Simulation summary

GGA-PBE gives a (11-20)-oriented film of ZrB2 (approximately 9 Å thick, with Ti on the outermost Zr sites) an E_vac − EF of 4.51 eV.

PBE+D3(BJ) predicts that a nanosheet of Janus PtSSe (layer count 5) (remark: doubtful) has an E_vac − EF of 5.63 eV.

GGA-PBEsol gives a (110) slab of CsCl-type YCu (12.1 Å thick layer) an E_vac − EF of 3.28 eV.

DFT-LDA gives the (010) surface of TaGeSi (Fdd2) (6.5 Å film) an E_vac − EF of 4.50 eV.

optB88-vdW gives a (10-10) slab of Ti3CN2 (P-3m1) (7.9 Å thick layer) an E_vac − EF of 4.15 eV.

r²SCAN predicts that the (11-20) surface of KCrS2 (R-3m) (3.6 Å film) has an E_vac − EF of 3.44 eV.

vdW-DF gives a substitutional phosphorus impurity at the carbon site (P_C) (site 1 of 3) in a sheet of PbSi3C3Sn (8.33% P doping) (remark: doubtful: the k-mesh, or the interpolation on it, may be too coarse) an E_vac − EF of 4.12 eV.

r²SCAN predicts that a (100) slab of LaRhSi3 (I4mm) (6.4 Å thick layer) has an E_vac − EF of 3.88 eV.

DFT-LDA gives a substitutional titanium impurity at the antimony site (Ti_Sb) in a sheet of Bi4Sb2Te9 (sublattice concentration 1/4) (remark: doubtful) an E_vac − EF of 4.49 eV.

r²SCAN predicts that the (100) surface of TiWO4 (P-421m) (9.6 Å film) has an E_vac − EF of 4.93 eV.

r²SCAN gives a (111)-oriented film of ScIr3 (film thickness ~9 Å) an E_vac − EF of 4.52 eV.

GGA-PBE predicts that a (001) film of VPt2 (about 13 Å thick) has an E_vac − EF of 5.21 eV.

GGA-PBEsol predicts that a (10-10) slab of GeTe (P63/mmc) (11.0 Å thick layer) has an E_vac − EF of 4.47 eV. When GeTe (R3m) is measured, the work function is 4.8 eV (2e+20 carriers per cm³, p-type, from Al-Al2O3-GeTe junction, tunnelling).

DFT-LDA gives a nanosheet of HfSeTe (P3m1) (layer count 2) (remark: doubtful) an E_vac − EF of 5.10 eV.

r²SCAN predicts that the (001) surface of MnAl12 (Im-3) (3.7 Å film) has an E_vac − EF of 4.06 eV.

GGA-PBEsol gives a (110)-oriented film of TaTe4 (approximately 9 Å thick, with S on the outermost Te sites) an E_vac − EF of 4.29 eV.

PBE+D3 gives the (10-11) surface of AgAl (R-3m) (7.7 Å film) an E_vac − EF of 4.13 eV.

PW91 predicts that a sheet of Nb3Br8 (R-3m) (1 layer) has an E_vac − EF of 4.22 eV.

r2SCAN+D3(BJ)+SOC predicts that a nanosheet of TaSn2S3Se3 (Cm) (1 ML) (remark: doubtful) has an E_vac − EF of 5.46 eV.

HSEsol gives a (10-10)-oriented film of WN (approximately 8 Å thick, with Ta on the outermost W sites) (remark: doubtful: this k-mesh is coarse for a metal) an E_vac − EF of 4.43 eV.

GGA-PBEsol gives a (010) slab of HfTiNbN3 (Imm2) (8.7 Å thick layer) an E_vac − EF of 2.78 eV.

r²SCAN predicts that the (11-20) surface of PtAgCu3 (R3m) (4.1 Å film) has an E_vac − EF of 4.61 eV.

DFT-LDA gives a (11-20) slab of ZrMoN2 (P-6m2) (4.5 Å thick layer) an E_vac − EF of 3.84 eV.

DFT-LDA predicts that a (11-20) slab of WC-type NbN (13.2 Å thick layer) has an E_vac − EF of 4.33 eV. Experimentally, NbN (phase not stated) has a work function of 3.92 eV.